Au2ZnSiS4 in #82
functional: GGA-PBEsol
remark: doubtful
ε∞ (isotropic average): 9.669
long-wavelength refractive index n∞ averaged over polarisation directions: 3.110

ZrNiGe in #129
functional: GGA-PBEsol
wavenumber of the lowest-lying optical phonon at the Brillouin zone centre (negative if imaginary): 112.2 cm-1
300 K lattice-scattering resistivity in the basal plane: 28.92 uOhm cm
c-axis resistivity due to electron-phonon scattering at 300 K: 55.75 uOhm cm
electron-phonon coupling strength λ: 0.214
conduction-electron mean free path at 300 K: 6.980 nm

ZnVN2 in #166
functional: r²SCAN
theoretical density: 6.488 g/cc
average nearest-neighbor distance: 2.068 Å
unit-cell parameter a: 2.901 Å
lattice constant c: 15.21 Å
mean distance between the zinc site and the 6 closest atoms: 2.172 Å

KCaSb in #194
functional: r²SCAN
remark: without LO-TO splitting
highest optical phonon frequency at Γ: 176 cm-1

ZrSnSi2CGe3 in Cm
functional: r²SCAN
average DOS within approximately ±0.2 eV of the Fermi level: 0.112 states/eV per atom

Mg2CdS3 in #9, cell parameters taken from Mg2ZnS3
functional: GGA-PBEsol
wavenumber of the lowest-lying optical phonon at the Brillouin zone centre (negative if imaginary): 38.49 cm-1
ε∞ (isotropic average): 4.740
long-wavelength refractive index n∞ averaged over polarisation directions: 2.177

calcium hexafluorotitanate in #225, +2% axial strain along [110] at fixed cross-section
functional: GGA-PBEsol
remark: without LO-TO splitting
highest optical phonon frequency at Γ: 628 cm-1

Al2S2Te in I41md, on the lattice of Ga2S2Te
functional: HSE06
calculated direct gap Eg,dir: 3.718 eV

Cs2MgI4 in #139
functional: r²SCAN
ε(0): 8.3

Si3GeTe4I4 in P1, -2.25% biaxial strain in the (010) plane, other dimensions held
functional: r2SCAN+D3(BJ)
total energy per atom referenced to zero strain: 4.024 meV atom⁻¹
half-trace of the in-plane stress tensor (compression negative): -0.873 GPa

KN3 in R-3m
functional: mBJ
calculated direct gap Eg,dir: 5.975 eV

CdHg3ZnS5 in #160
functional: r²SCAN
wavenumber of the lowest-lying optical phonon at the Brillouin zone centre (negative if imaginary): 18.32 cm-1